an intermediate of the gas-phase ligand exchange RhCl3 + Ga(CH3)3 → Rh(CH3)Cl2 + Ga(CH3)2Cl, singlet, with both the old and the new bonds
functional: ωB97X-D3(BJ)
Ga–Cl distance (bond formed in the reaction): 2.36 Å
Ga–Cl Mayer BO (bond made in the reaction): 0.44